DFT results

Compound	Symmetry	Theory	Remark	Result
Cu2ZnSiS3Te	Cm, #8	LDA	-	harmonic average of the effective mass of holes over crystal directions 0.707 mₑ
Mg2Ge2SbAs2P	C2	HSE12	-	harmonic average of the effective mass of holes over crystal directions 0.222 mₑ; energy of mixing ΔE_mix (reference states: MgGeSbAs and MgGeAsP, both in space group I212121) 1.266 meV atom⁻¹
MgGe2I6	C2/m, #12	r2SCAN+rVV10	doubtful	harmonic average of the effective mass of holes over crystal directions 0.907 mₑ
W3Se4STe	Cm, #8	rev-vdW-DF2	-	harmonic average of the effective mass of holes over crystal directions 0.952 mₑ; energy of mixing ΔE_mix (reference states: W3Se5Te and W3S5Te, both in space group Cm) 0.241 meV atom⁻¹